First-principles data

Crystal & System & Method & Result \\
\hline
gaseous IrOCl2⁻ & triplet, anion of: dichlorooxoiridium & ωB97X-D3(BJ) & iridium–oxygen distance 1.716 Å; distance between the central Ir atom and a coordinating Cl atom 2.308 Å; ∠Cl–Ir–Cl 151 °; smallest ∠(Cl–Ir–O) 104 °; widest Cl–Ir–O angle 105 ° \\
gaseous IrOF⁺ & doublet, cation of: fluorooxoiridium & ωB97X-D3(BJ) & iridium–oxygen distance 1.612 Å; iridium–fluorine distance 1.775 Å; ∠F–Ir–O 171 ° \\
ligand-exchange reaction Ir(acac)(CO)$_{2}$ + SiH$_{2}$Cl$_{2}$ → IrCl(CO)$_{2}$ + SiH$_{2}$ClOC(CH$_{3}$)(CHC(CH$_{3}$)(O)) in the gas phase & acac: acetylacetonate & ωB97X-D3(BJ) & length of the reacting Ir–O bond in the first reactant 2.04 Å; Mayer bond order in reactant 1 of the Ir–O bond involved in the reaction 0.94; Hirshfeld stockholder charge of the first reactant's iridium atom 0.09 e; separation between the Si and Cl atoms of the second reactant's reacting bond 2.04 Å; Mayer bond order (MBO) of the reactive Si–Cl bond in the second reactant 1.18; Hirshfeld (stockholder) charge of silicon in the second reactant 0.35 e \\
transition state of the gas-phase ligand exchange Ir(acac)(CO)2 + AlCl3 → IrCl(CO)2 + Al(acac)Cl2 & singlet path, step 1 of 2; acac: acetylacetonate & ωB97X-D3(BJ) & r_Ir–O (bond cleaved in the reaction) 2.08 Å; MBO(Ir–O) for the bond broken during the reaction 0.45; r_Al–Cl (bond cleaved in the reaction) 2.17 Å; MBO(Al–Cl) for the bond broken during the reaction 0.91; r_Ir–Cl (bond formed during the reaction) 2.65 Å; Ir–Cl Mayer BO (bond made in the reaction) 0.29 \\
reactant complex of the gas-phase ligand exchange Ir(acac)(CO)2 + Al(C2H5)3 → Ir(C2H5)(CO)2 + Al(C2H5)2(acac) & singlet; acac: acetylacetonate & ωB97X-D3(BJ) & r_Ir–O (bond cleaved in the reaction) 2.07 Å; MBO(Ir–O) for the bond broken during the reaction 0.71; r_Al–C (bond cleaved in the reaction) 1.98 Å; MBO(Al–C) for the bond broken during the reaction 1.04; r_Ir–C (bond formed during the reaction) 3.49 Å; Ir–C Mayer BO (bond made in the reaction) 0.00 \\
the reactant complex of the gas-phase ligand exchange Ir(acac)(CO)2 + AlCl3 → IrCl(CO)2 + Al(acac)Cl2 & singlet; acac: acetylacetonate & ωB97X-D3(BJ) & r_Ir–O (bond cleaved in the reaction) 2.08 Å; MBO(Ir–O) for the bond broken during the reaction 0.65; r_Al–Cl (bond cleaved in the reaction) 2.11 Å; MBO(Al–Cl) for the bond broken during the reaction 1.12; r_Ir–Cl (bond formed during the reaction) 3.35 Å; Ir–Cl Mayer BO (bond made in the reaction) 0.07 \\
gaseous Ir(O)H & name: hydridooxoiridium & ωB97X-D3(BJ) & iridium–oxygen distance 1.681 Å; iridium–hydrogen distance 1.568 Å; ∠H–Ir–O 104 ° \\
gas-phase protolysis Ir(acac)(CO)2 + N2H4 → Ir(NH2NH)(CO)2 + Hacac & Hacac: acetylacetone (enol), acac: acetylacetonate & ωB97X-D3(BJ) & length of the reacting Ir–O bond in the first reactant 2.04 Å; Mayer bond order in reactant 1 of the Ir–O bond involved in the reaction 0.94; Hirshfeld stockholder charge of the first reactant's iridium atom 0.09 e; separation between the H and N atoms of the second reactant's reacting bond 1.02 Å; Mayer bond order (MBO) of the reactive H–N bond in the second reactant 0.99 \\